At the revPBE level, ordered ZrGe0.5Si0.5Te4 [#47] shows a density of states within about 0.4 eV of the Fermi energy of 0.599 states/eV per atom.